Mg6Ge2Si (space group Immm, #71) was studied in r²SCAN, where its vibrational free energy at 50 K equals 38 meV per atom, its vibrational free energy at 100 K equals 36 meV per atom, its vibrational free energy at 200 K equals 23 meV per atom, its vibrational free energy at 298 K equals -1 meV per atom, its vibrational free energy at 600 K equals -116 meV per atom and its vibrational free energy at 1000 K equals -328 meV per atom.
Within r²SCAN+rVV10, rock-salt PbTe is found to have a vibrational free energy at 50 K of 10 meV per atom, a vibrational free energy at 100 K of -1 meV per atom, a vibrational free energy at 200 K of -40 meV per atom, a vibrational free energy at 298 K of -91 meV per atom, a vibrational free energy at 600 K of -293 meV per atom and a vibrational free energy at 1000 K of -621 meV per atom.
AgCuHgSnTe4 (space group I-4, #82) was studied in r²SCAN+rVV10, where its vibrational free energy at 50 K equals 17 meV per atom, its vibrational free energy at 100 K equals 8 meV per atom, its vibrational free energy at 200 K equals -24 meV per atom, its vibrational free energy at 298 K equals -67 meV per atom, its vibrational free energy at 600 K equals -245 meV per atom and its vibrational free energy at 1000 K equals -541 meV per atom.
AgHgSI (space group P212121) was studied in r²SCAN+rVV10, where its vibrational free energy at 50 K equals 19 meV per atom, its vibrational free energy at 100 K equals 8 meV per atom, its vibrational free energy at 200 K equals -27 meV per atom, its vibrational free energy at 298 K equals -73 meV per atom, its vibrational free energy at 600 K equals -257 meV per atom and its vibrational free energy at 1000 K equals -562 meV per atom.
Within r²SCAN+rVV10, MgPSeS2 (space group C2/m, #12) is found to have a vibrational free energy at 50 K of 47 meV per atom, a vibrational free energy at 100 K of 45 meV per atom, a vibrational free energy at 200 K of 31 meV per atom, a vibrational free energy at 298 K of 8 meV per atom, a vibrational free energy at 600 K of -102 meV per atom and a vibrational free energy at 1000 K of -306 meV per atom.
Sm3Si6N11 (space group P4bm) was studied in r²SCAN, where its vibrational free energy at 50 K equals 96 meV per atom, its vibrational free energy at 100 K equals 95 meV per atom, its vibrational free energy at 200 K equals 89 meV per atom, its vibrational free energy at 298 K equals 77 meV per atom, its vibrational free energy at 600 K equals 12 meV per atom and its vibrational free energy at 1000 K equals -126 meV per atom.
Within r²SCAN, Lu4Zr3O12 (space group P1, #1) is found to have a vibrational free energy at 50 K of 63 meV per atom, a vibrational free energy at 100 K of 61 meV per atom, a vibrational free energy at 200 K of 51 meV per atom, a vibrational free energy at 298 K of 34 meV per atom, a vibrational free energy at 600 K of -56 meV per atom and a vibrational free energy at 1000 K of -232 meV per atom.
Within r²SCAN, Cs2Al2Sb2O7 (space group P-3m1, #164) is found to have a vibrational free energy at 50 K of 64 meV per atom, a vibrational free energy at 100 K of 60 meV per atom, a vibrational free energy at 200 K of 46 meV per atom, a vibrational free energy at 298 K of 24 meV per atom, a vibrational free energy at 600 K of -81 meV per atom and a vibrational free energy at 1000 K of -274 meV per atom.
Within r²SCAN, YAg(CO3)2 (space group C2/c, #15) is found to have a vibrational free energy at 50 K of 98 meV per atom, a vibrational free energy at 100 K of 95 meV per atom, a vibrational free energy at 200 K of 84 meV per atom, a vibrational free energy at 298 K of 65 meV per atom, a vibrational free energy at 600 K of -22 meV per atom and a vibrational free energy at 1000 K of -187 meV per atom.
Within r²SCAN+U, Mn2CrV3(PO4)6 (space group P1, #1) is found to have a vibrational free energy at 50 K of 91 meV per atom, a vibrational free energy at 100 K of 90 meV per atom, a vibrational free energy at 200 K of 83 meV per atom, a vibrational free energy at 298 K of 69 meV per atom, a vibrational free energy at 600 K of -2 meV per atom and a vibrational free energy at 1000 K of -149 meV per atom.
Within r²SCAN, NdHo3S6 (space group P2_1/m, #11) is found to have a vibrational free energy at 50 K of 34 meV per atom, a vibrational free energy at 100 K of 30 meV per atom, a vibrational free energy at 200 K of 12 meV per atom, a vibrational free energy at 298 K of -16 meV per atom, a vibrational free energy at 600 K of -145 meV per atom and a vibrational free energy at 1000 K of -376 meV per atom.
In2SnS (space group I-42d, #122) was studied in r²SCAN+rVV10, where its vibrational free energy at 50 K equals 24 meV per atom, its vibrational free energy at 100 K equals 17 meV per atom, its vibrational free energy at 200 K equals -9 meV per atom, its vibrational free energy at 298 K equals -47 meV per atom, its vibrational free energy at 600 K equals -205 meV per atom and its vibrational free energy at 1000 K equals -475 meV per atom.
Within r²SCAN+U, Mg3NiO4 (space group Pm-3m) is found to have a vibrational free energy at 50 K of 71 meV per atom, a vibrational free energy at 100 K of 70 meV per atom, a vibrational free energy at 200 K of 65 meV per atom, a vibrational free energy at 298 K of 54 meV per atom, a vibrational free energy at 600 K of -17 meV per atom and a vibrational free energy at 1000 K of -167 meV per atom.
pyrochlore Hg2Ni2OF6 was studied in r²SCAN+U, where its vibrational free energy at 50 K equals 47 meV per atom, its vibrational free energy at 100 K equals 44 meV per atom, its vibrational free energy at 200 K equals 30 meV per atom, its vibrational free energy at 298 K equals 7 meV per atom, its vibrational free energy at 600 K equals -104 meV per atom and its vibrational free energy at 1000 K equals -308 meV per atom.
Within r²SCAN+rVV10, BaGa2SiSe6 (space group P1) is found to have a vibrational free energy at 50 K of 30 meV per atom, a vibrational free energy at 100 K of 24 meV per atom, a vibrational free energy at 200 K of 1 meV per atom, a vibrational free energy at 298 K of -33 meV per atom, a vibrational free energy at 600 K of -178 meV per atom and a vibrational free energy at 1000 K of -431 meV per atom.
Within r²SCAN+rVV10, PbV2O6 (space group C2/m) is found to have a vibrational free energy at 50 K of 70 meV per atom, a vibrational free energy at 100 K of 67 meV per atom, a vibrational free energy at 200 K of 55 meV per atom, a vibrational free energy at 298 K of 36 meV per atom, a vibrational free energy at 600 K of -58 meV per atom and a vibrational free energy at 1000 K of -236 meV per atom.
Within r²SCAN+rVV10, W2Te3Se (space group Pm, #6) is found to have a vibrational free energy at 50 K of 27 meV per atom, a vibrational free energy at 100 K of 22 meV per atom, a vibrational free energy at 200 K of 1 meV per atom, a vibrational free energy at 298 K of -32 meV per atom, a vibrational free energy at 600 K of -175 meV per atom and a vibrational free energy at 1000 K of -425 meV per atom.
Within r²SCAN, RuAl2 (space group I4/mmm, #139) is found to have a vibrational free energy at 50 K of 51 meV per atom, a vibrational free energy at 100 K of 50 meV per atom, a vibrational free energy at 200 K of 41 meV per atom, a vibrational free energy at 298 K of 23 meV per atom, a vibrational free energy at 600 K of -72 meV per atom and a vibrational free energy at 1000 K of -256 meV per atom.
Mg6CoO8 (space group Fm-3m, #225) was studied in r²SCAN+U, where its vibrational free energy at 50 K equals 77 meV per atom, its vibrational free energy at 100 K equals 76 meV per atom, its vibrational free energy at 200 K equals 72 meV per atom, its vibrational free energy at 298 K equals 62 meV per atom, its vibrational free energy at 600 K equals -5 meV per atom and its vibrational free energy at 1000 K equals -147 meV per atom.
AsOF (space group Cc, #9) was studied in r²SCAN+rVV10, where its vibrational free energy at 50 K equals 58 meV per atom, its vibrational free energy at 100 K equals 54 meV per atom, its vibrational free energy at 200 K equals 39 meV per atom, its vibrational free energy at 298 K equals 15 meV per atom, its vibrational free energy at 600 K equals -95 meV per atom and its vibrational free energy at 1000 K equals -297 meV per atom.
Within r²SCAN+U, Sr4CoMn2O9 (space group P1) is found to have a vibrational free energy at 50 K of 58 meV per atom, a vibrational free energy at 100 K of 57 meV per atom, a vibrational free energy at 200 K of 46 meV per atom, a vibrational free energy at 298 K of 27 meV per atom, a vibrational free energy at 600 K of -69 meV per atom and a vibrational free energy at 1000 K of -252 meV per atom.
Within r²SCAN, Y3BiO3 (space group C2/m, #12) is found to have a vibrational free energy at 50 K of 45 meV per atom, a vibrational free energy at 100 K of 41 meV per atom, a vibrational free energy at 200 K of 26 meV per atom, a vibrational free energy at 298 K of 1 meV per atom, a vibrational free energy at 600 K of -115 meV per atom and a vibrational free energy at 1000 K of -326 meV per atom.
FeBAs2O6 (space group C2/c) was studied in r²SCAN+U+rVV10, where its vibrational free energy at 50 K equals 81 meV per atom, its vibrational free energy at 100 K equals 79 meV per atom, its vibrational free energy at 200 K equals 70 meV per atom, its vibrational free energy at 298 K equals 55 meV per atom, its vibrational free energy at 600 K equals -25 meV per atom and its vibrational free energy at 1000 K equals -184 meV per atom.
EuFe4Al8 (space group I4/mmm, #139) was studied in r²SCAN, where its vibrational free energy at 50 K equals 44 meV per atom, its vibrational free energy at 100 K equals 43 meV per atom, its vibrational free energy at 200 K equals 31 meV per atom, its vibrational free energy at 298 K equals 10 meV per atom, its vibrational free energy at 600 K equals -95 meV per atom and its vibrational free energy at 1000 K equals -292 meV per atom.